First-principles data

We ran PBE0-D3(BJ)//ωB97X-D3(BJ) on the gas-phase dissociative electron attachment e⁻ + InCl2(dmae) → InCl(dmae)⁻ + Cl (dmae: 2-dimethylaminoethoxo) (remark: not checked against measurements) and found that its thermochemical threshold at 0 K is 1.67 eV. When Al(C₂H₅)₃I(ads) → Al(C₂H₅)₂I(ads) + C₂H₅(ads) on Al₃Ta(110) with Al termination is calculated with rev-vdW-DF2 (remark: this method missed its lab check; the saddle is mainly another motion than the bond's breaking), the activation energy from the adsorbed reactant is 0.40 eV. We ran PBEsol on r²SCAN+rVV10 geometries on a shorted capacitor of wurtzite Al0.67Sc0.33N (0001) between Ti-ended TiN(111) electrodes (8 cation planes thick, ordered alloy with zigzag chains of the rarer cation, at +1% biaxial strain, rock-salt TiN strained to fit the film, abrupt single-domain model) (remark: the same calculation in HSE06 missed its lab check) and found that its Φ_n (P pointing away from the interface) is 0.45 eV, its electron barrier height for polarization directed toward the interface is 1.39 eV, its E_F − E_V at the interface that the polarisation points away from is 2.37 eV and its Schottky barrier for holes Φ_Bp (P toward the contact) is 1.43 eV. We ran r²SCAN+rVV10 on wurtzite AlN with Ga on 12.5% of the cation sites and Gd on 12.5% of the cation sites (stress-free, one quasi-random Al36Ga6Gd6N48 cell) and found that its effective coordination number (ECN) of N is 3.7 and its average first-shell bond length of N is 1.922 Å. We ran LAK on r²SCAN geometries on an O atom (bonded to 1 In and 2 Ga; 2.96 Å from the defect) at an O vacancy holding two H (charge +2; as one H on metal and a hydroxyl; the missing O was bonded to 2 In and 1 Ga; nearest metals Ga at 1.8 Å, In at 2.1 Å, In at 3.0 Å, Ga at 3.7 Å and Ga at 3.7 Å) in amorphous form of InGaZnO₄ (remark: such values missed their lab check; a learned potential made the glass) and found that its nuclear quadrupole coupling constant C_Q of ¹⁷O is 4.82 MHz. When an N vacancy near the interface of Si₃N₄ deposited on the polar faces of Al₀.₂₅Ga₀.₇₅N (0.8 Å into Al₀.₂₅Ga₀.₇₅N from interface 2, N-face Al₀.₂₅Ga₀.₇₅N (0001̄) / Si₃N₄, mixed 3 Ga, 1 Si coordination) is calculated with TASK (remark: one site in one model; one charge is only metastable; not converged with the cell's size; the same calculation in HSE06 missed its lab check), the trap energy E_T − E_V for the -2/-3 transition, with respect to the Al₀.₂₅Ga₀.₇₅N valence band is 4.14 eV. When the etch step Br2(g) → Br (held as an anion, near the surface but with no covalent bond to it) + Br (on its neighbour Si and the site's own Si), with the surface's Si-Si (the named bond) parted (the first reaction of Br2 near the Si-Si back bond of (*Si)2SiBr2; once the site has reacted with 1 Br2) on mono-Br-terminated Si(100)-(2×1) (one Br bonded to each dimer atom) (lateral cell area of 1.18 nm²) is calculated with HSE06-D3(BJ)//r²SCAN+rVV10 (remark: not checked against measurements; includes the strain of a crowded layer; one ligand starts as a bridge to another atom), the initial-state adsorption energy E_ads (negative values indicate binding) is -0.36 eV and the reaction energy from the separated reactants to the product is 0.88 eV. When gaseous C2H5Cl (name: chloroethane) is calculated with ωB97X-D3(BJ), the net Hirshfeld charge on the CH₃ fragment is 0.03 e, the net Hirshfeld charge on the CH₂ fragment is 0.06 e and the net Hirshfeld charge on the Cl atom is -0.09 e.